Calculations on the reaction O-H* + Si(nPr)(OMe)3 → O-Si(OMe)3* + C3H8 (first ligand exchange) on amorphous SiO2 with 4.1 OH per nm² (1.45 nm² cell) with transition-state theory on rev-vdW-DF2//r²SCAN+rVV10 (remark: r2SCAN+rVV10 missed its lab check on barriers; one patch of a glass that a learned potential made) yield a base-10 logarithm of the rate constant (s⁻¹) at 100 °C, with the adsorbed state as the initial state of -15.0, a base-10 logarithm of the rate constant (s⁻¹) at 200 °C, with the adsorbed state as the initial state of -9.2, a base-10 logarithm of the rate constant (s⁻¹) at 300 °C, with the adsorbed state as the initial state of -5.3 and a base-10 logarithm of the rate constant (s⁻¹) at 400 °C, with the adsorbed state as the initial state of -2.6.
With transition-state theory on rev-vdW-DF2//r²SCAN+rVV10, we obtain for the reaction GeH3* + H* → GeH2* + H2(g) (elimination from an adsorbed fragment; the group's H leaves with the other site's H) at two neighbouring atoms of a step's edge (Si-GeH3 and Si-H) on Si(001)-(2×1) with SB steps lacking rebonded edge atoms and H passivation away from the reaction site (4.73 nm² cell) (remark: not checked against measurements) a log10 k (k in s⁻¹) at 400 °C of -1.1, a log10 k (k in s⁻¹) at 600 °C of 2.6, a log10 k (k in s⁻¹) at 800 °C of 4.9 and a log10 k (k in s⁻¹) at 1000 °C of 6.5.
Calculations on the reaction Cl* + H* → HCl(g) (recombinative desorption) at the two atoms of one dimer (Ge-Cl and Ge-H) on otherwise clean Si(001)-2×1, with its top three layers of Ge (2.36 nm² cell) with transition-state theory on HSE06-D3(BJ)//r²SCAN+rVV10 (remark: r2SCAN+rVV10 missed its lab check on barriers) yield a log10 k (k in s⁻¹) at 400 °C of -0.7, a log10 k (k in s⁻¹) at 600 °C of 2.5, a log10 k (k in s⁻¹) at 800 °C of 4.6 and a log10 k (k in s⁻¹) at 1000 °C of 5.9.
Calculations on the reaction Hf-N-H* + Ti(NMe2)4 → Hf-N-Ti(NMe2)3* + HNMe2 (next cycle's ligand exchange; following N-H* + HfCl4 → N-HfCl3* + HCl and then N-HfCl3* + NH3 → N-HfCl2(NH2)* + HCl and then N-HfCl2(NH2)* + NH3 → N-HfCl(NH2)2* + HCl and then N-HfCl(NH2)2* + NH3 → N-Hf(NH2)3* + HCl; the grafted Hf is bonded to one N and two NH2 of the surface) on β-Si3N4(0001) with 6.0 NH2 and 6.0 NH per nm² (1.50 nm² cell) with transition-state theory on rev-vdW-DF2//r²SCAN+rVV10 (remark: r2SCAN+rVV10 missed its lab check on barriers) yield a base-10 logarithm of the rate constant (s⁻¹) at 100 °C, with the adsorbed state as the initial state of 4.3, a base-10 logarithm of the rate constant (s⁻¹) at 200 °C, with the adsorbed state as the initial state of 5.8, a base-10 logarithm of the rate constant (s⁻¹) at 300 °C, with the adsorbed state as the initial state of 6.8 and a base-10 logarithm of the rate constant (s⁻¹) at 400 °C, with the adsorbed state as the initial state of 7.5.
With transition-state theory on rev-vdW-DF2//r²SCAN+rVV10, we obtain for the reaction Cl* + H* → HCl(g) (recombinative desorption) at neighbouring atoms of two dimers in one row (Ge-Cl and Ge-H) on otherwise clean Ge(001)-2×1, strained by −1.5% in its plane (2.48 nm² cell) (remark: r2SCAN+rVV10 missed its lab check on barriers; the products lie above the transition state) a log10 k (k in s⁻¹) at 300 °C of 3.5, a log10 k (k in s⁻¹) at 400 °C of 4.9 and a log10 k (k in s⁻¹) at 500 °C of 5.9.
With transition-state theory on HSE06-D3(BJ)//r²SCAN+rVV10, we obtain for the reaction PH3(g) → PH2* + H* (dissociative adsorption) at two neighbouring atoms of a step's edge (bare Si and bare Si) on 4H-polytype SiC, (0001̄) surface with bilayer steps, remaining dangling bonds terminated by H (2.62 nm² cell) (remark: r2SCAN+rVV10 missed its lab check on barriers; a barrierless path may exist; a spin crossing wasn't calculated) a base-10 logarithm of the rate constant (s⁻¹) at 1100 °C, with the adsorbed state as the initial state of 12.4, a base-10 logarithm of the rate constant (s⁻¹) at 1350 °C, with the adsorbed state as the initial state of 12.5 and a base-10 logarithm of the rate constant (s⁻¹) at 1600 °C, with the adsorbed state as the initial state of 12.6.